Calculated properties

Calculations on C14H7ClN4O5 in P-1 with r2SCAN+rVV10 yield an energy of formation of -0.07 eV per atom.
With r²SCAN, we obtain for RhPt2Zn4 in I4/mmm, #139 an energy of formation of -0.52 eV per atom.
With r2SCAN+U, we obtain for Ba2CaCuNi2F14 in Cc, #9 an energy of formation of -3.01 eV per atom.
Calculations on La5CoAg2 in Pbam, #55 with r²SCAN yield an energy of formation of -0.14 eV per atom.
With r²SCAN, we obtain for ordered Sr1.5Ca1.5Ga2 in Amm2, #38 an energy of formation of -0.37 eV per atom.
With r²SCAN, we obtain for Ta4Co2C in Fd-3m an energy of formation of -0.40 eV per atom.
Calculations on C12H10BrNO in P-1, #2 with r2SCAN+rVV10 yield an energy of formation of -0.04 eV per atom.
With r²SCAN, we obtain for Ag2Ga5Al4 in C2/m, #12 an energy of formation of 0.12 eV per atom.